DFT results

A (11$\bar{2}$0)-oriented surface of InGaPAs (space group No. 160) (8.3 Å film) was studied in PBEsol (remark: doubtful: it includes the strain energy of another functional's geometry), where its surface energy equals 0.68 J/m².

ScAl$_3$N$_4$ (space group No. 215) was studied in PBE, where its hole mass (harmonic mean over directions) equals 2.056 m_e, its highest zone-centre vibration of the computed cell equals 698.8 cm⁻¹ and its energy of mixing from AlN and ScN in the F-43m structure equals 84.26 meV/atom.

Within PBEsol, In4GaNAs4 (space group Imm2) is found to have a lattice constant a of 4.066 Å, a lattice constant b of 4.122 Å, a lattice constant c of 28.67 Å, a density of 5.826 g/cm³, a mean distance to the nearest neighbour of 2.467 Å and a mean distance from N to its 4 nearest neighbours of 2.235 Å.

A (001)-oriented surface of B1 silver chloride (10.9 Å film) was studied in PBEsol, where its ionization energy equals 5.44 eV. Experiment gives AgCl (Fm-3m) an ionisation energy of 6 eV (photoemission threshold).